DFT results

Formula  Case  Functional  r(Al–F) for the bond made in the reaction [angstrom]  Mayer bond order of the new Al–F bond made by the reaction
pre-reactive complex for gas-phase ligand exchange between TaH2F3 and AlH3 to form TaH3F2 and AlH2F  total electron spin 0  ωB97X-D3(BJ)  3.27  0.00
ReF6 + AlH(CH3)2 → ReHF5 + Al(CH3)2F ligand-exchange transition state in the gas phase  2S+1 = 2, step 2 of a 2-step path  ωB97X-D3(BJ)  1.75  0.75